compound, symmetry, method, volume [A^3/atom]
Ti₄InAsN₂, "P6̄m2, hexagonal", r²SCAN, 14
Ti₃ZnIn, "C2/m, monoclinic", r²SCAN, 17
Sc₂CoZn₃, "R3̄m, rhombohedral", r²SCAN, 16
BaUP₂S₈, "P4₂/mbc, tetragonal", r2SCAN+rVV10, 25
C₁₂H₃₂Cl₂MgN₄O₆, "P1̄, triclinic", r2SCAN+rVV10, 9
NaTlAg₂Cl₆, "R3, rhombohedral", r2SCAN+rVV10, 24
IrSCl, P3m1, r2SCAN+rVV10, 19
Rb₆BrF₅, "C2/m, monoclinic", r2SCAN+rVV10, 25
BaSrCdAsP, "Cmc2₁, orthorhombic", r2SCAN+rVV10, 29
CuBF4, P21/c, r²SCAN, 12
Sc2CoGa2, C2/m, r²SCAN, 17
Na₄InNp₃N₈, "C2/m, monoclinic", r²SCAN, 14